First-principles data

Al3N4Y [Cm], Bi atom occupying an Y lattice site, ordered alloy by DD-RSH-CAM -> nearest-neighbor Bi-N distance (charge state +2) 2.04 Å, displacement of Bi from the lattice site in charge state +2 0.04 Å, nearest-neighbor Bi-N distance (charge state +1) 2.11 Å, displacement of Bi from the lattice site in charge state +1 0.06 Å, nearest-neighbor Bi-N distance (charge state 0) 2.17 Å, displacement of Bi from the lattice site in charge state 0 0.07 Å